First-principles data

BaLa2O4 (#227) by r2SCAN => crystallographic density Dx 5.51 g cm⁻³, E_hull (compound itself excluded from the hull) 22 meV per atom, cohesive energy 6.45 eV per atom
Cs4Cu3O4 (I-4) by r2SCAN+rVV10 => crystallographic density Dx 5.13 g cm⁻³, cohesive energy 3.39 eV per atom
GdCuAl3 (#107) by r2SCAN => crystallographic density Dx 5.49 g cm⁻³, E_hull (compound itself excluded from the hull) -10 meV per atom, cohesive energy 4.21 eV per atom, DOS at EF 0.24 per eV per atom
Y2NiO4 (#139) by r2SCAN => crystallographic density Dx 6.01 g cm⁻³, E_hull (compound itself excluded from the hull) 194 meV per atom, cohesive energy 6.37 eV per atom
Zr6FeSn2 (#189), nonmagnetic calculation by r2SCAN => crystallographic density Dx 7.25 g cm⁻³, cohesive energy 5.41 eV per atom, DOS at EF 1.069 per eV per atom
Gd3Mg4Ag8 (#225) by r2SCAN => crystallographic density Dx 7.59 g cm⁻³, E_hull (compound itself excluded from the hull) 55 meV per atom, cohesive energy 2.99 eV per atom, DOS at EF 0.52 per eV per atom
Mn2Co3Sb2 (R3m) by PBE => crystallographic density Dx 8.55 g cm⁻³, E_hull (compound itself excluded from the hull) 1 meV per atom, cohesive energy 4.12 eV per atom, DOS at EF 0.30 per eV per atom
Na3GdMn2O6 (P-1) by PBEsol => crystallographic density Dx 5.00 g cm⁻³
GeO2 (germanium dioxide) (#164) by r2SCAN => crystallographic density Dx 5.06 g cm⁻³, cohesive energy 4.83 eV per atom; vs experiment: GeO2 (amorphous): density 3.63 g/cm³ (290 K); GeO2 (phase not stated): cohesive energy 340.9 kcal/mol (atomization energy per formula unit)
La12Ni2Pb3 (#139) by r2SCAN => crystallographic density Dx 7.32 g cm⁻³, E_hull (compound itself excluded from the hull) 68 meV per atom, cohesive energy 4.19 eV per atom, DOS at EF 0.90 per eV per atom
Tl3HgCl5 (Fm-3m) by r2SCAN+rVV10 => crystallographic density Dx 5.07 g cm⁻³, E_hull (compound itself excluded from the hull) 120 meV per atom, cohesive energy 2.59 eV per atom
YZnSi (#109) by r2SCAN => crystallographic density Dx 5.15 g cm⁻³, E_hull (compound itself excluded from the hull) 14 meV per atom, cohesive energy 4.13 eV per atom, DOS at EF 0.38 per eV per atom
NH4I7 (#160) by r2SCAN => crystallographic density Dx 2.39 g cm⁻³, cohesive energy 2.08 eV per atom
W7Os3B2C6 (#187) by r2SCAN => crystallographic density Dx 16.49 g cm⁻³, E_hull (compound itself excluded from the hull) 10 meV per atom, cohesive energy 7.86 eV per atom, DOS at EF 0.22 per eV per atom
O'3-NaNiO2 (C2/m) by PBE => crystallographic density Dx 4.61 g cm⁻³, E_hull (compound itself excluded from the hull) 17 meV per atom, cohesive energy 4.14 eV per atom; vs experiment: density 4.72 g/cm³ (monoclinic low-temperature form)
Sr8NiSn (#139), nonmagnetic calculation by r2SCAN => crystallographic density Dx 2.87 g cm⁻³, cohesive energy 2.24 eV per atom, DOS at EF 1.379 per eV per atom